DFT results

Ag2LiInBr2Cl4 (P1), on the lattice of Na2LiInBr2Cl4 | r2SCAN0 | calculated electronic band gap: 4.10 eV
A15 PtTi3, at 3 GPa | r²SCAN | calculated electronic band gap: 0.00 eV; vs experiment: PtTi3 (A15, Pm-3n) at ambient pressure: band gap 0 eV (a metal, no gap)
S6TiZr (No. 6) | HSE06+D3(BJ) | calculated electronic band gap: 1.44 eV
Li2ScTlS2Se2 (P1) | v2-sregTM | calculated electronic band gap: 1.82 eV